First-principles data

Within PBEsol on HSE06 geometries, the model's only Si atom bonded to four O in the amorphous Si2N2O in a stack of Si2N2O/Si(001) stack (remark: atoms' shifts narrowly missed their lab check; one small model of the interface; the frozen core made Si's shifts 12% too large in test molecules; includes this model's interface dipole) is found to have an initial-state Si 2p binding-energy shift (relative to the mean line inside the Si) of 1.62 eV.

Within PBEsol on HSE06 geometries, the model's only Si atom bonded to two Si, one H and one O in the Si in a stack of SiO2 on Si(001) under 1.5% biaxial tension (remark: atoms' shifts narrowly missed their lab check; one small model of the interface; the frozen core made Si's shifts 12% too large in test molecules) is found to have an initial-state Si 2p binding-energy shift (relative to the mean line inside the Si) of 0.20 eV.

The model's only Si atom bonded to two Ge, one O and one Si in the Si0.5Ge0.5 in a stack of SiO2 on strain-free, (001)-oriented Si0.5Ge0.5 was studied in PBEsol on HSE06 geometries (remark: atoms' shifts narrowly missed their lab check; one small model of the interface; the alloy is an ordered stand-in; the frozen core made Si's shifts 12% too large in test molecules), where its initial-state Si 2p binding-energy shift (relative to the mean line inside the Si0.5Ge0.5) equals 0.54 eV.